Relaxed structures from a DFT study of interstitial C near the interface of SiO2 on Si3N4

They can include metastable forms and reference structures, such as a clean host or a free molecule. Learned potentials proposed many of the starting structures, and made any amorphous part.

A periodic cell (CH11N81O75Si97, charge -2), relaxed in r2SCAN:
265
Lattice="11.3 0 0 0 11.3 0 0.0291 0.0511 25.4063" pbc="T T T"
Si 9.679 2.901 0.106
O 6.282 10.138 0.15
N 1.734 6.433 0.299
Si 6.856 8.621 0.256
Si 3.196 9.745 0.3
N 10.677 7.891 0.422
O 10.33 10.632 0.398
O 8.764 6.087 0.487
O 11.209 3.199 0.708
N 4.153 8.396 0.845
N 1.64 9.269 0.821
O 4.888 6 0.948
Si 1.026 2.041 0.997
N 3.761 11.161 1.074
Si 5.975 4.842 1.24
Si 5.513 10.964 1.272
N 8.492 2.93 1.356
Si 3.381 3.766 1.389
Si 9.927 6.683 1.431
N 6.241 1.116 1.538
O 2.447 2.479 1.696
N 4.982 3.544 1.864
Si 1.464 6.13 1.93
N 6.618 7.97 1.854
N 11.124 5.57 2.004
Si 10.382 11.115 1.983
Si 7.844 1.46 2.089
N 0.384 1.02 2.201
N 2.615 4.945 2.342
Si 5.028 8.46 2.384
N 8.87 0.261 2.466
N 7.08 5.247 2.507
Si 1.282 9.202 2.527
Si 5.54 2.158 2.724
Si 8.045 3.824 2.762
N 5.202 10.099 2.798
N 11.007 9.764 2.866
Si 3.746 11.048 2.863
Si 7.377 6.911 2.976
N 9.115 7.138 2.964
N 1.485 7.55 3.046
H 10.293 9.076 3.072
N 7.08 2.527 3.395
Si 10.928 4.664 3.446
H 3.565 6.998 3.479
N 2.354 10.222 3.465
N 4.291 1.275 3.64
N 9.458 3.913 3.739
N 4.387 7.535 3.709
H 9.636 1.182 3.805
Si 0.577 1.759 3.816
N 0.815 3.482 3.782
Si 2.32 4.273 3.873
N 10.369 1.376 4.523
Si 9.633 6.731 4.582
N 6.804 7.364 4.618
N 2.408 5.707 4.746
N 11.15 6.039 4.66
Si 1.326 6.951 4.699
N 1.886 1.176 4.867
N 3.378 3.54 5.009
Si 1.844 10.747 5.046
Si 3.468 1.874 5.075
H 7.399 2.45 5.173
N 8.455 5.557 5.22
Si 5.218 7.222 5.168
Si 9.021 3.986 5.434
N 0.304 10.402 5.685
Si 10.259 0.328 5.791
N 9.236 7.797 5.896
N 8.011 2.72 5.963
Si 3.284 5 5.963
N 4.839 5.68 6.047
Si 7.764 6.845 5.965
N 1.827 7.724 6.213
N 3.041 10.168 6.205
H 10.916 4.874 6.311
N 8.902 10.696 6.305
H 5.532 10.702 6.396
N 10.218 4.2 6.61
N 5.036 8.296 6.572
N 4.129 1.55 6.678
Si 3.321 8.551 6.784
Si 9.268 9.101 6.922
Si 4.253 11.147 6.938
N 10.73 0.859 7.328
N 2.248 5.182 7.384
N 6.969 6.572 7.444
Si 0.351 10.643 7.374
Si 7.44 2.501 7.543
Si 5.763 5.284 7.451
N 6.033 3.556 7.676
Si 1.801 6.811 7.731
N 7.664 9.184 7.784
Si 7.958 10.914 7.757
N 6.771 0.879 7.926
Si 6.294 8.157 7.866
N 10.742 9.309 7.983
Si 4.645 2.552 8.076
N 1.621 0.206 8.164
Si 10.245 3.783 8.221
N 0.579 3.152 8.314
N 3.136 7.709 8.327
Si 0.52 1.489 8.426
N 8.901 2.725 8.518
Si 1.942 4.074 8.639
N 4.203 10.842 8.681
N 3.25 3.1 8.893
N 4.864 5.554 8.868
N 0.57 6.967 8.96
Si 5.641 0.374 9.229
N 8.848 11.191 9.208
Si 0.231 8.621 9.314
Si 4.261 7.033 9.444
Si 2.594 10.966 9.437
N 5.58 8.165 9.485
Si 9.385 1.484 9.607
N 10.212 4.858 9.57
H 5.232 4.995 9.629
N 5.075 1.858 9.711
N 1.695 9.551 9.891
N 11.071 1.265 9.993
H 9.319 4.93 10.037
N 1.689 4.834 10.182
Si 0.228 5.744 10.202
N 6.437 10.667 10.322
Si 3.557 2.302 10.418
N 2.409 0.993 10.685
Si 8.025 11.197 10.691
N 10.898 8.7 10.912
Si 5.84 9.153 10.856
N 8.424 1.594 11.018
N 3.84 6.505 11.048
H 8.787 7.069 11.053
Si 0.648 0.858 11.384
Si 2.911 5.027 11.361
Si 1.172 9.215 11.483
N 3.678 3.488 11.713
N 11.148 6.253 11.847
Si 9.969 7.554 11.778
O 7.016 8.742 11.943
N 4.445 9.19 11.94
N 8.688 10.751 12.24
Si 3.753 7.644 12.332
N 0.955 10.677 12.302
N 2.023 8.009 12.42
Si 9.079 1.159 12.515
N 10.776 1.58 12.619
O 2.215 5.409 12.797
O 5.641 4.751 12.911
Si 1.135 6.609 12.945
Si 7.425 9.934 13.016
N 6.08 11.063 13.064
Si 4.563 3.545 13.237
N 9.623 8.178 13.335
Si 4.599 10.252 13.347
H 10.181 9.008 13.517
O 5.452 2.255 13.586
O 3.258 11.147 13.573
O 8.064 1.605 13.731
N 4.668 7.05 13.757
Si 1.695 10.741 13.832
Si 6.032 5.969 13.907
O 7.48 6.763 13.898
Si 6.517 1.137 13.991
Si 0.138 1.876 14.14
O 1.301 2.988 14.102
O 0.825 6.873 14.529
Si 8.433 7.951 14.543
O 3.653 3.745 14.609
O 0.865 0.521 14.668
O 1.546 9.406 14.698
N 7.573 9.442 14.668
N 4.846 9.537 14.925
O 10.34 2.29 15.227
O 6.229 5.153 15.306
Si 4.527 7.902 15.257
Si 2.293 3.249 15.375
O 6.376 0.522 15.503
Si 1.537 7.999 15.477
Si 6.287 10.177 15.663
O 3.058 7.59 15.838
O 9.149 7.766 15.977
O 2.463 1.839 16.219
O 5.654 7.38 16.329
O 1.528 4.326 16.356
Si 6.366 5.95 16.707
Si 10.289 2.029 16.822
O 10.539 5.774 16.818
O 0.828 8.222 16.898
O 8.781 1.585 17.107
Si 9.346 6.775 17.246
O 0.119 0.974 17.268
O 7.862 6.086 17.317
O 6.184 9.916 17.267
Si 1.727 0.882 17.374
Si 0.278 4.662 17.384
O 1.98 10.555 17.488
O 10.636 3.376 17.607
O 5.511 5.101 17.732
Si 1.236 9.231 18.124
O 4.737 2.773 18.35
Si 8.022 1.767 18.522
O 6.864 0.694 18.644
O 7.328 3.234 18.592
Si 5.878 10.75 18.641
O 4.415 0.134 18.741
O 2.319 1.564 18.719
Si 5.85 3.891 18.741
O 9.717 7.477 18.667
O 0.812 5.117 18.811
O 11.111 9.679 18.754
Si 3.888 1.626 19.125
O 2.126 8.375 19.196
O 9.12 1.392 19.621
Si 10.013 8.808 19.585
O 8.576 9.501 19.8
O 6.081 9.857 19.977
O 5.793 4.625 20.167
O 3.846 6.497 20.189
Si 0.833 4.897 20.434
Si 2.526 7.417 20.482
O 4.04 2.073 20.66
O 2.009 3.794 20.656
O 1.337 6.392 20.911
Si 7.422 9.836 20.913
O 10.745 4.359 21.037
Si 4.869 5.588 21.091
O 10.649 8.711 21.08
Si 9.069 1.014 21.208
Si 3.229 3.191 21.523
O 7.756 11.332 21.486
O 10.317 11.336 21.536
O 2.921 8.402 21.716
O 9.08 2.451 21.894
O 4.102 4.48 21.995
O 5.767 6.589 21.952
O 7.286 8.711 22.075
Si 10.895 9.96 22.139
O 1.184 10.243 22.322
Si 10.167 3.616 22.487
O 2.75 2.336 22.781
O 0.088 2.566 22.876
Si 6.781 7.387 22.926
Si 2.219 9.169 22.951
O 7.979 6.388 23.339
O 10.428 4.931 23.494
O 10.194 9.533 23.519
Si 1.467 2.819 23.63
O 1.644 4.496 23.633
O 1.27 8.127 23.753
O 3.686 6.507 24.042
O 3.244 9.798 24.047
C 9.313 4.071 24.117
N 6.058 7.774 24.433
Si 8.161 5.33 24.59
Si 2.549 5.44 24.578
O 1.523 1.774 24.885
H 9.712 1.545 25.066
Si 9.915 9.31 25.1
O 6.737 4.754 25.191
Si 4.658 7.17 25.196
O 8.393 8.869 25.226
O 3.376 4.218 25.257
Si 1.029 7.971 25.342

A periodic cell (CH11N81O75Si97, charge -1, net moment 1 μB), relaxed in r2SCAN:
265
Lattice="11.3 0 0 0 11.3 0 0.0291 0.0511 25.4063" pbc="T T T"
Si 9.613 2.834 0.178
O 6.26 10.163 0.165
N 1.691 6.458 0.321
Si 6.821 8.645 0.281
Si 3.168 9.765 0.312
N 10.643 7.913 0.434
O 10.261 10.677 0.374
O 8.787 6.06 0.564
O 11.138 3.266 0.683
N 1.605 9.298 0.825
N 4.124 8.42 0.859
Si 0.954 2.084 0.974
O 4.81 6.025 0.983
N 3.727 11.185 1.076
Si 5.901 4.883 1.315
Si 5.476 10.986 1.282
N 8.425 2.95 1.391
Si 3.325 3.787 1.38
Si 9.924 6.728 1.498
N 6.189 1.146 1.551
O 2.387 2.498 1.647
N 4.921 3.566 1.878
N 6.59 7.988 1.873
N 11.104 5.594 2.037
Si 1.439 6.159 1.959
Si 10.327 11.149 1.97
Si 7.78 1.475 2.128
N 0.32 1.065 2.179
N 2.577 4.958 2.348
Si 4.995 8.481 2.405
N 8.814 0.276 2.466
Si 1.244 9.231 2.536
N 7.031 5.278 2.554
Si 5.482 2.18 2.742
Si 7.992 3.849 2.812
N 10.965 9.8 2.842
N 5.165 10.123 2.805
Si 3.707 11.071 2.87
Si 7.349 6.946 3.018
N 9.09 7.171 3.001
N 1.45 7.58 3.062
H 10.254 9.139 3.125
N 7.019 2.55 3.421
Si 10.899 4.682 3.477
H 3.554 6.997 3.503
N 2.316 10.248 3.466
N 4.239 1.296 3.642
N 4.365 7.552 3.727
H 9.599 1.203 3.825
Si 0.543 1.774 3.82
N 0.787 3.495 3.784
N 9.425 3.926 3.758
Si 2.291 4.289 3.886
N 10.343 1.377 4.529
Si 9.611 6.747 4.62
N 6.783 7.396 4.646
N 2.388 5.727 4.749
N 11.127 6.052 4.681
Si 1.303 6.971 4.721
N 1.849 1.19 4.87
N 3.348 3.555 5.017
Si 3.43 1.889 5.09
Si 1.817 10.76 5.059
H 7.37 2.463 5.207
N 8.423 5.572 5.231
Si 5.195 7.243 5.193
Si 8.996 4.004 5.462
N 0.279 10.404 5.689
Si 10.237 0.331 5.803
N 9.219 7.802 5.929
N 7.998 2.727 5.983
Si 3.261 5.017 5.973
Si 7.741 6.861 5.991
N 4.819 5.693 6.053
N 1.803 7.737 6.229
N 3.023 10.178 6.202
H 10.884 4.906 6.346
N 8.882 10.699 6.316
H 5.518 10.716 6.378
N 10.189 4.226 6.636
N 5.013 8.313 6.59
N 4.108 1.557 6.676
Si 3.297 8.565 6.803
Si 4.242 11.154 6.933
Si 9.25 9.11 6.95
N 10.715 0.864 7.333
N 2.225 5.189 7.388
Si 0.332 10.647 7.384
Si 5.741 5.29 7.462
N 6.943 6.581 7.462
Si 7.424 2.508 7.564
N 6.015 3.562 7.679
Si 1.78 6.816 7.747
N 7.643 9.192 7.799
Si 7.938 10.923 7.766
N 6.751 0.885 7.929
Si 6.273 8.168 7.885
N 10.726 9.314 7.999
Si 4.629 2.556 8.077
N 1.605 0.208 8.166
Si 10.226 3.789 8.245
N 0.56 3.156 8.32
N 3.116 7.713 8.338
Si 0.505 1.493 8.434
N 8.885 2.728 8.537
Si 1.925 4.076 8.645
N 4.191 10.842 8.673
N 3.232 3.099 8.89
N 4.838 5.555 8.874
N 0.551 6.969 8.972
Si 5.625 0.373 9.233
N 8.83 11.199 9.214
Si 0.221 8.624 9.328
Si 2.584 10.967 9.437
Si 4.242 7.035 9.455
N 5.558 8.168 9.497
Si 9.373 1.487 9.626
N 10.199 4.858 9.594
H 5.206 4.996 9.635
N 5.061 1.86 9.706
N 1.688 9.552 9.897
N 11.062 1.262 10.002
H 9.311 4.925 10.07
N 1.681 4.834 10.189
Si 0.219 5.743 10.218
N 6.42 10.67 10.332
Si 3.545 2.303 10.415
N 2.402 0.992 10.685
Si 8.01 11.198 10.699
N 10.899 8.703 10.927
Si 5.828 9.155 10.867
N 8.416 1.591 11.039
N 3.831 6.503 11.056
H 8.786 7.075 11.066
Si 0.649 0.849 11.388
Si 2.905 5.024 11.368
Si 1.177 9.211 11.494
N 3.69 3.491 11.702
Si 9.97 7.555 11.79
N 11.145 6.252 11.862
O 7.008 8.732 11.945
N 4.436 9.189 11.953
N 8.686 10.735 12.238
Si 3.752 7.638 12.341
N 0.971 10.672 12.315
N 2.023 8.002 12.432
Si 9.084 1.138 12.526
N 10.777 1.559 12.626
O 2.21 5.398 12.807
O 5.678 4.752 12.875
Si 1.134 6.603 12.957
Si 7.427 9.918 13.018
N 6.085 11.048 13.08
Si 4.609 3.54 13.201
N 9.637 8.183 13.347
Si 4.597 10.246 13.36
H 10.184 9.022 13.517
O 5.499 2.253 13.556
O 3.265 11.152 13.598
O 8.093 1.57 13.767
N 4.684 7.033 13.754
Si 1.703 10.73 13.848
Si 6.056 5.96 13.885
O 7.501 6.76 13.898
Si 6.534 1.122 14
O 1.399 2.888 14.015
Si 0.17 1.852 14.129
O 0.832 6.867 14.543
Si 8.448 7.948 14.548
O 3.71 3.732 14.581
O 0.844 0.484 14.696
O 1.583 9.393 14.714
N 7.582 9.433 14.672
N 4.849 9.516 14.931
O 10.435 2.367 15.236
Si 2.347 3.207 15.304
O 6.256 5.128 15.277
Si 4.545 7.876 15.257
O 6.373 0.51 15.516
Si 1.563 7.984 15.485
Si 6.292 10.159 15.654
O 3.08 7.557 15.846
O 9.164 7.76 15.985
O 2.504 1.831 16.211
O 1.539 4.302 16.222
O 5.678 7.347 16.325
Si 6.398 5.918 16.678
Si 10.354 2.06 16.819
O 10.584 5.767 16.799
O 0.867 8.213 16.916
O 8.836 1.609 17.06
Si 9.373 6.746 17.227
O 0.162 0.991 17.288
Si 0.354 4.658 17.295
O 7.898 6.04 17.296
O 6.196 9.874 17.257
Si 1.771 0.888 17.373
O 2.008 10.56 17.495
O 10.713 3.393 17.637
O 5.554 5.054 17.707
Si 1.283 9.23 18.127
O 4.79 2.753 18.403
Si 8.059 1.724 18.465
O 6.918 0.638 18.605
O 7.382 3.191 18.6
Si 5.91 10.707 18.624
O 2.375 1.558 18.726
Si 5.914 3.874 18.736
O 1.053 5.119 18.66
O 9.75 7.423 18.664
O 4.459 0.107 18.76
O 11.158 9.633 18.796
Si 3.938 1.596 19.152
O 2.218 8.406 19.193
O 9.17 1.32 19.555
Si 10.053 8.739 19.589
O 8.618 9.44 19.818
O 6.113 9.803 19.958
O 5.897 4.644 20.149
O 3.957 6.529 20.173
Si 1.065 4.897 20.261
Si 2.63 7.442 20.456
O 2.187 3.789 20.614
O 4.109 2.006 20.706
O 10.939 4.316 20.785
O 1.449 6.376 20.83
Si 7.441 9.778 20.9
Si 9.107 0.874 21.109
Si 4.973 5.608 21.067
O 10.67 8.602 21.095
O 7.767 11.293 21.448
Si 3.378 3.192 21.539
O 10.346 11.223 21.47
O 2.969 8.379 21.74
O 9.21 2.326 21.814
Si 10.425 3.393 22.03
O 4.222 4.501 21.985
O 5.85 6.588 21.964
O 7.319 8.711 22.112
Si 10.915 9.865 22.132
O 1.194 10.192 22.304
O 0.343 2.492 22.575
O 2.919 2.457 22.881
Si 6.802 7.404 22.974
Si 2.235 9.142 22.96
O 9.929 4.414 23.162
O 8.004 6.414 23.435
O 10.189 9.509 23.52
Si 1.537 2.857 23.595
H 8.242 3.294 23.683
O 1.511 4.545 23.656
O 1.263 8.114 23.762
C 9.01 3.93 24.146
O 3.645 6.521 24.054
O 3.232 9.8 24.059
N 6.03 7.78 24.457
Si 2.485 5.476 24.589
Si 8.089 5.394 24.715
O 1.41 1.826 24.839
Si 9.877 9.329 25.104
O 3.3 4.232 25.24
Si 4.615 7.188 25.214
O 8.358 8.865 25.22
O 6.667 4.818 25.261
Si 0.999 8 25.358

A periodic cell (CH11N81O75Si97, charge -2), relaxed in r2SCAN:
265
Lattice="11.3 0 0 0 11.3 0 0.0291 0.0511 25.4063" pbc="T T T"
Si 9.672 2.963 0.096
O 6.233 10.142 0.161
N 1.684 6.445 0.312
Si 6.827 8.633 0.28
Si 3.167 9.751 0.315
N 10.633 7.897 0.418
O 10.318 10.638 0.379
O 8.604 6.249 0.612
O 11.204 3.24 0.777
N 1.604 9.28 0.825
N 4.116 8.407 0.868
Si 0.987 2.059 0.993
O 4.807 6.018 0.999
N 3.723 11.173 1.077
N 8.462 2.97 1.35
Si 5.921 4.882 1.299
Si 5.478 10.983 1.277
Si 3.338 3.77 1.386
N 6.204 1.139 1.525
Si 9.873 6.729 1.477
O 2.431 2.463 1.669
N 4.934 3.565 1.883
Si 1.413 6.138 1.941
N 6.589 7.991 1.882
N 11.068 5.6 2.021
Si 10.353 11.131 1.963
Si 7.817 1.492 2.059
N 0.368 1.015 2.193
N 2.555 4.939 2.338
N 8.839 0.286 2.431
Si 4.998 8.48 2.404
Si 1.244 9.213 2.533
N 7.026 5.264 2.574
Si 5.509 2.172 2.723
Si 8.01 3.839 2.768
N 5.168 10.122 2.807
N 10.967 9.778 2.857
Si 3.709 11.063 2.865
Si 7.355 6.933 3.005
N 9.091 7.176 3.023
N 1.45 7.561 3.054
H 10.253 9.1 3.095
N 7.051 2.534 3.389
Si 10.894 4.664 3.447
H 3.551 7.002 3.497
N 2.323 10.227 3.468
N 4.258 1.287 3.639
N 9.424 3.921 3.749
N 4.362 7.554 3.731
H 9.605 1.172 3.796
Si 0.549 1.755 3.809
N 0.782 3.48 3.788
Si 2.284 4.276 3.877
N 10.341 1.362 4.514
Si 9.617 6.73 4.621
N 2.393 5.715 4.743
N 11.132 6.032 4.678
Si 1.302 6.954 4.705
N 6.786 7.38 4.65
N 1.857 1.177 4.871
N 3.345 3.543 5.014
Si 1.82 10.749 5.049
Si 3.439 1.878 5.074
H 7.378 2.445 5.173
Si 5.198 7.232 5.185
N 8.435 5.556 5.254
Si 8.998 3.982 5.441
N 0.282 10.396 5.687
Si 10.238 0.323 5.789
N 9.223 7.786 5.94
N 7.992 2.709 5.965
Si 3.262 5.003 5.962
Si 7.743 6.846 5.99
N 4.817 5.685 6.055
N 1.805 7.725 6.221
N 3.02 10.168 6.205
H 10.911 4.843 6.305
N 8.884 10.689 6.312
H 5.517 10.703 6.381
N 10.207 4.176 6.609
N 5.013 8.302 6.589
N 4.111 1.548 6.674
Si 3.297 8.553 6.792
Si 9.25 9.099 6.945
Si 4.24 11.145 6.928
N 10.713 0.857 7.326
N 2.225 5.18 7.384
Si 0.332 10.641 7.376
Si 7.422 2.498 7.544
Si 5.74 5.283 7.458
N 6.942 6.573 7.465
N 6.015 3.554 7.677
Si 1.78 6.807 7.734
N 7.641 9.186 7.799
Si 7.938 10.914 7.757
N 6.751 0.876 7.925
Si 6.271 8.159 7.877
N 10.727 9.312 7.998
Si 4.629 2.547 8.068
N 1.603 0.201 8.166
Si 10.229 3.776 8.223
N 0.562 3.147 8.324
N 3.114 7.704 8.333
Si 0.503 1.484 8.426
N 8.882 2.722 8.525
Si 1.926 4.069 8.637
N 4.191 10.837 8.673
N 3.233 3.093 8.886
N 4.837 5.546 8.874
N 0.554 6.964 8.968
Si 5.625 0.368 9.226
N 8.828 11.194 9.208
Si 0.223 8.619 9.321
Si 4.24 7.027 9.447
Si 2.584 10.961 9.431
N 5.556 8.161 9.493
Si 9.37 1.482 9.614
N 10.2 4.849 9.575
H 5.209 4.989 9.634
N 5.061 1.853 9.704
N 1.69 9.546 9.895
N 11.059 1.254 9.997
H 9.299 4.953 10.019
N 1.678 4.827 10.185
Si 0.217 5.736 10.204
N 6.418 10.665 10.329
Si 3.545 2.297 10.408
N 2.401 0.987 10.683
Si 8.008 11.193 10.69
N 10.898 8.698 10.921
Si 5.824 9.149 10.859
N 8.415 1.587 11.031
N 3.828 6.497 11.052
H 8.783 7.072 11.057
Si 0.647 0.844 11.38
Si 2.902 5.019 11.36
Si 1.176 9.206 11.487
N 3.688 3.486 11.697
Si 9.97 7.55 11.781
N 11.141 6.245 11.853
O 7.003 8.727 11.941
N 4.434 9.184 11.949
N 8.682 10.731 12.232
Si 3.75 7.633 12.334
N 0.968 10.667 12.31
N 2.02 7.996 12.425
Si 9.082 1.134 12.517
N 10.774 1.552 12.621
O 2.207 5.392 12.801
O 5.675 4.747 12.874
Si 1.131 6.598 12.948
Si 7.423 9.915 13.011
N 6.081 11.045 13.072
Si 4.603 3.535 13.196
N 9.633 8.177 13.339
Si 4.595 10.242 13.353
O 5.496 2.25 13.549
H 10.18 9.016 13.508
O 3.263 11.151 13.592
N 4.681 7.03 13.749
O 8.089 1.567 13.757
Si 1.702 10.726 13.842
Si 6.052 5.957 13.885
O 7.497 6.756 13.895
Si 6.531 1.119 13.992
O 1.392 2.88 14.011
Si 0.164 1.843 14.126
O 0.83 6.865 14.535
Si 8.445 7.946 14.543
O 3.704 3.724 14.575
O 0.84 0.476 14.691
O 1.589 9.387 14.705
N 7.578 9.43 14.665
N 4.846 9.514 14.925
O 10.425 2.352 15.232
Si 2.34 3.202 15.301
O 6.25 5.126 15.277
Si 4.543 7.874 15.253
O 6.37 0.508 15.507
Si 1.561 7.98 15.48
Si 6.288 10.158 15.652
O 3.078 7.551 15.84
O 9.163 7.76 15.978
O 2.494 1.827 16.208
O 1.534 4.306 16.207
O 5.679 7.348 16.316
Si 6.396 5.917 16.679
Si 10.348 2.061 16.82
O 10.584 5.773 16.796
O 0.861 8.213 16.906
O 8.83 1.623 17.07
Si 9.373 6.751 17.228
O 0.156 0.989 17.284
Si 0.356 4.663 17.292
O 7.898 6.042 17.286
O 6.19 9.878 17.253
Si 1.764 0.884 17.376
O 2 10.555 17.493
O 10.714 3.398 17.622
O 5.549 5.062 17.707
Si 1.27 9.226 18.128
O 4.775 2.764 18.394
Si 8.053 1.738 18.48
O 6.909 0.651 18.585
O 7.367 3.203 18.601
O 1.064 5.118 18.649
Si 5.906 10.719 18.622
O 4.452 0.118 18.743
O 2.368 1.558 18.723
Si 5.899 3.882 18.744
O 9.742 7.434 18.659
O 11.139 9.64 18.774
Si 3.932 1.604 19.151
O 2.194 8.393 19.192
O 9.155 1.333 19.571
Si 10.04 8.753 19.59
O 8.602 9.444 19.816
O 6.106 9.821 19.953
O 5.872 4.651 20.152
O 3.927 6.514 20.183
Si 1.048 4.874 20.256
Si 2.6 7.426 20.464
O 2.199 3.791 20.592
O 4.111 2.008 20.702
O 10.936 4.248 20.729
O 1.415 6.362 20.824
Si 7.431 9.791 20.908
Si 9.092 0.912 21.141
Si 4.953 5.607 21.088
O 10.676 8.628 21.083
O 7.757 11.306 21.446
Si 3.365 3.186 21.543
O 10.333 11.245 21.474
O 2.942 8.375 21.735
O 9.174 2.36 21.83
O 4.211 4.49 22
O 5.825 6.605 21.963
Si 10.382 3.438 22.06
O 7.29 8.725 22.109
Si 10.91 9.889 22.13
O 1.192 10.205 22.304
O 0.284 2.505 22.621
O 2.876 2.428 22.855
Si 6.797 7.403 22.98
Si 2.222 9.144 22.963
O 10.011 4.587 23.08
O 8.004 6.449 23.427
O 10.185 9.513 23.508
Si 1.51 2.844 23.604
O 1.531 4.531 23.651
O 1.251 8.116 23.758
O 3.646 6.511 24.062
O 3.227 9.792 24.059
C 9.247 4.15 24.242
N 6.019 7.782 24.46
Si 2.491 5.458 24.593
Si 8.137 5.391 24.704
O 1.436 1.809 24.85
H 9.821 1.587 25.112
Si 9.881 9.32 25.094
O 3.308 4.218 25.247
Si 4.619 7.175 25.224
O 8.347 8.932 25.205
O 6.681 4.84 25.26
Si 0.989 7.985 25.353
